formula; case; theory; remark; result
Ti-doped polar orthorhombic HfO2 (Pca2₁) with Ti on 6.25% of cation sites; (111) film with ε_xx = ε_yy = 0% in the film plane, one Hf30Ti2O64 SQS supercell, all polar units switched together via the tetragonal phase; r²SCAN+rVV10; "not checked against measurements; the tetragonal structure is distorted"; "transition-state energy for polarization switching, relative to the initial polar state 79.1 meV per formula unit; energy of the polarization-reversed state with respect to the starting state, for a fixed dopant arrangement 2.0 meV per formula unit; switched charge density along c divided by two (P_s) 54.1 μC/cm²; spontaneous polarisation normal to the film surface, P_s,⊥ 31.6 μC/cm²"
Ce-doped polar orthorhombic HfO2 (Pca2₁) with Ce on 6.25% of cation sites; (001) film with ε_xx = ε_yy = +2% in the film plane, one Hf30Ce2O64 SQS supercell, homogeneous reversal, former spacer layers carrying the polarization afterwards and former polar layers acting as spacers; DFT (r2SCAN); not checked against measurements; "transition-state energy for polarization switching, relative to the initial polar state 11.4 meV per formula unit; energy of the polarization-reversed state with respect to the starting state, for a fixed dopant arrangement 0.0 meV per formula unit; switched charge density along c divided by two (P_s) 41.3 μC/cm²"
wurtzite AlN with Zn on 25% of the cation sites and Si on 25% of the cation sites; stress-free, one quasi-random Al24Zn12Si12N48 cell, lowest unconstrained path found for polarization reversal in 48 formula units; r²SCAN+rVV10; not checked against measurements; transition-state energy for polarization switching, relative to the initial polar state 101.0 meV per formula unit
polar orthorhombic (Pca21) HfO2 with Al on 6.25% of the cation sites and compensating vacancies on 1.56% of the O sites; (111) film at -2% biaxial strain, one quasi-random Hf30Al2O63 cell, uniform polarization reversal through the tetragonal structure; r²SCAN+rVV10; "not checked against measurements; the polar phase is strongly distorted; the tetragonal structure is distorted"; "transition-state energy for polarization switching, relative to the initial polar state 41.2 meV per formula unit; energy of the polarization-reversed state with respect to the starting state, for a fixed dopant arrangement 34.8 meV per formula unit; switched charge density along c divided by two (P_s) 40.9 μC/cm²; spontaneous polarisation normal to the film surface, P_s,⊥ 24.7 μC/cm²"
Y,F-codoped polar orthorhombic HfO2 (Pca2₁) with Y on 3.12% of cation sites and F on 1.56% of anion sites; σ = 0, Hf31YO63F SQS (one configuration), homogeneous P reversal through Pbcm, O anions traversing the metal planes; DFT-LDA; not checked against measurements; "transition-state energy for polarization switching, relative to the initial polar state 164.0 meV per formula unit; energy of the polarization-reversed state with respect to the starting state, for a fixed dopant arrangement -0.1 meV per formula unit; switched charge density along c divided by two (P_s) 66.5 μC/cm²"
Mg-Hf co-doped wurtzite AlN with 25% Mg and 25% Hf on the cation sites; 0 GPa, one Al24Mg12Hf12N48 quasirandom supercell, spatially uniform +P to −P switching through P6_3/mmc; DFT-LDA; not checked against measurements; "transition-state energy for polarization switching, relative to the initial polar state 14.6 meV per formula unit; energy of the polarization-reversed state with respect to the starting state, for a fixed dopant arrangement -5.5 meV per formula unit; switched charge density along c divided by two (P_s) 96.8 μC/cm²"
Hf0.5Zr0.5O2 (polar orthorhombic, No. 29) doped with Sc and Ta on 12.5% and 12.5% of the cation sites respectively; fully relaxed, one Hf12Zr12Sc4Ta4O64 SQS, uniform switching through the tetragonal P4_2/nmc structure; DFT (PBEsol); not checked against measurements; "transition-state energy for polarization switching, relative to the initial polar state 67.3 meV per formula unit; energy of the polarization-reversed state with respect to the starting state, for a fixed dopant arrangement -1.0 meV per formula unit; switched charge density along c divided by two (P_s) 55.0 μC/cm²"
w-GaN:La with La at 16.7% of cation sites; biaxially strained (0%) (0001) film, single Ga40La8N48 SQS, coherent polarization reversal through the layered hexagonal phase; DFT (PBEsol); not checked against measurements; "transition-state energy for polarization switching, relative to the initial polar state 423.4 meV per formula unit; energy of the polarization-reversed state with respect to the starting state, for a fixed dopant arrangement 8.9 meV per formula unit; switched charge density along c divided by two (P_s) 119.8 μC/cm²"
polar orthorhombic (Pca21) ZrO2 with Ce on 6.25% of the cation sites, with the dopants filling adjacent cation planes in turn, normal to the polar phase's c axis; stress-free, Zr30Ce2O64 cell, lowest unconstrained path found for polarization reversal in 32 formula units; r²SCAN+rVV10; "not checked against measurements; its saddle is one of uniform reversal"; transition-state energy for polarization switching, relative to the initial polar state 27.8 meV per formula unit
polar orthorhombic (Pca21) Hf0.5Zr0.5O2 with Ca on 3.12% of the cation sites and compensating vacancies on 1.56% of the O sites; (001) film at 0% biaxial strain, one quasi-random Zr16Hf15CaO63 cell, uniform polarization reversal with the polar and spacer layers swapping roles; DFT (PBEsol); not checked against measurements; "transition-state energy for polarization switching, relative to the initial polar state 53.3 meV per formula unit; energy of the polarization-reversed state with respect to the starting state, for a fixed dopant arrangement 17.4 meV per formula unit; switched charge density along c divided by two (P_s) 50.0 μC/cm²"
w-AlN:Sc with Sc at 25% of cation sites; biaxially strained (+2%) (0001) film, single Al36Sc12N48 SQS, coherent polarization reversal through the layered hexagonal phase; DFT (r2SCAN); not checked against measurements; "transition-state energy for polarization switching, relative to the initial polar state 165.6 meV per formula unit; energy of the polarization-reversed state with respect to the starting state, for a fixed dopant arrangement 3.6 meV per formula unit"
wurtzite AlN with Ca on 12.5% of the cation sites and Ti on 12.5% of the cation sites; stress-free, one quasi-random Al36Ca6Ti6N48 cell, lowest unconstrained path found for polarization reversal in 48 formula units; DFT (r2SCAN); not checked against measurements; transition-state energy for polarization switching, relative to the initial polar state 55.9 meV per formula unit